Calculated properties

Q: What does r2SCAN meta-GGA give for Al2GaRu2 (I4mm)?
A: The line resistivity at 8 nm linewidth and 300 K (square cross-section, r2SCAN) is 18.2 μΩ-cm.

Task: estimate the r2SCAN meta-GGA result for GaHf2SbTe2 (P-4m2).
Answer: line resistivity at 8 nm linewidth and 300 K (square cross-section, r2SCAN) 111.2 μΩ-cm